At the PBE0-D3(BJ)//ωB97X-D3(BJ) level, the gas-phase dissociative electron attachment e⁻ + SbClBr2 → SbClBr⁻ + Br (remark: not checked against measurements; a ground state's spin is unsure) shows a thermodynamic threshold energy at 0 K of 0.89 eV.

At the ωB97M-V//ωB97X-D3(BJ) level, the ionizing collision of an electron with a free AlHF2 molecule producing AlF2 + H⁺ + 2e (remark: not checked against measurements) shows a thermodynamic threshold energy at 0 K of 17.16 eV.

According to PBE0-D3(BJ)//ωB97X-D3(BJ), dissociative electron attachment to gas-phase NbCl4(NCO) producing NbCl4⁻ and NCO (remark: not checked against measurements) has a thermodynamic threshold energy at 0 K of 0.63 eV.

At the r2SCAN-D4//ωB97X-D3(BJ) level, electron-impact ion-pair formation from gas-phase GaFCl giving GaCl⁺ and F⁻ (remark: not checked against measurements) shows a thermodynamic threshold energy at 0 K of 9.82 eV.

At the CCSD(T)//ωB97X-D3(BJ) level, the gas-phase ion-pair formation e⁻ + AlMePh → AlMe⁺ + Ph⁻ + e⁻ (remark: not checked against measurements) shows a thermodynamic threshold energy at 0 K of 9.05 eV.

At the CCSD(T)//ωB97X-D3(BJ) level, the gas-phase dissociative ionization e⁻ + Ti(OMe) → Ti + OCH3⁺ (rearranged) + 2 e⁻ (remark: not checked against measurements; a ground state's spin is unsure) shows a thermodynamic threshold energy at 0 K of 11.03 eV.

According to PBE0-D3(BJ)//ωB97X-D3(BJ), the dissociative attachment process e + WH5 → H⁻ + WH4 in the gas phase (remark: not checked against measurements) has a thermodynamic threshold energy at 0 K of 1.69 eV.

According to B2GP-PLYP-D3(BJ)//ωB97X-D3(BJ), electron-impact ion-pair formation from gas-phase NiOF giving NiO⁺ and F⁻ (remark: not checked against measurements) has a thermodynamic threshold energy at 0 K of 10.61 eV.